First-principles data

When orthorhombic CuNi2Fe (Pmmm) is calculated with r2SCAN, the electrons per atom (filled shells, Fe 3d) is 6.6, the band centre from the Fermi level (filled shells, Fe 3d) is -3.40 eV, the electrons per atom (filled shells, Ni 3d) is 8.9, the band centre from the Fermi level (filled shells, Ni 3d) is -2.15 eV, the electrons per atom (filled shells, Cu 3d) is 9.7 and the band centre from the Fermi level (filled shells, Cu 3d) is -3.14 eV.

When hexagonal CuTi6P2 (P-62m) is calculated with r2SCAN, the electrons per atom (filled shells, Ti 3d) is 3.0, the band centre from the Fermi level (filled shells, Ti 3d) is -1.51 eV, the electrons per atom (filled shells, Cu 3d) is 9.5, the band centre from the Fermi level (filled shells, Cu 3d) is -4.13 eV, the electrons per atom (filled shells, P 3p) is 3.9 and the band centre from the Fermi level (filled shells, P 3p) is -4.13 eV.

When tetragonal AlZrSc2N (P4/mmm) is calculated with r2SCAN, the electrons per atom (filled shells, N 2p) is 4.2 and the band centre from the Fermi level (filled shells, N 2p) is -4.79 eV.

When orthorhombic PaNaOSe2 (Cmcm) is calculated with r2SCAN, the electrons per atom (filled shells, Se 4p) is 4.5 and the band centre from the valence band top (filled shells, Se 4p) is -1.98 eV.

We ran r2SCAN on tetragonal CuPdTiHf (P4mm) and found that its electrons per atom (filled shells, Hf 5d) is 3.2, its band centre from the Fermi level (filled shells, Hf 5d) is -1.82 eV, its electrons per atom (filled shells, Ti 3d) is 2.8, its band centre from the Fermi level (filled shells, Ti 3d) is -1.49 eV, its electrons per atom (filled shells, Pd 4d) is 9.3 and its band centre from the Fermi level (filled shells, Pd 4d) is -3.54 eV.

When vacancy-ordered double perovskite potassium hexachlorostannate (Fm-3m) is calculated with r2SCAN+rVV10, the electrons per atom (filled shells, K 3p) is 6.0, the band centre from the valence band top (filled shells, K 3p) is -11.57 eV, the electrons per atom (filled shells, Sn 5s) is 1.0, the band centre from the valence band top (filled shells, Sn 5s) is -7.76 eV, the electrons per atom (filled shells, Sn 5p) is 1.8 and the electrons per atom (filled shells, Cl 3p) is 5.5.

We ran r2SCAN on SrRh2SiAs (I4mm) and found that its electrons per atom (filled shells, As 4p) is 3.8 and its band centre from the Fermi level (filled shells, As 4p) is -4.26 eV.

When monoclinic TaCuBi2O6 (P2_1/c) is calculated with r2SCAN, the electrons per atom (filled shells, Bi 6s) is 1.7, the band centre from the valence band top (filled shells, Bi 6s) is -9.55 eV, the electrons per atom (filled shells, Bi 6p) is 1.3, the band centre from the valence band top (filled shells, Bi 6p) is -5.36 eV, the electrons per atom (filled shells, Cu 3d) is 9.7 and the band centre from the valence band top (filled shells, Cu 3d) is -1.14 eV.